Calculated properties

1. monolayer NbOCl2 in the NbOI2 structure, under +4% biaxial strain, relaxed from a polar initial structure: r²SCAN (remark: the same calculation in r2SCAN+rVV10 missed its lab check) polar displacement of the metals along the metal-oxygen chain axis 0.248 Å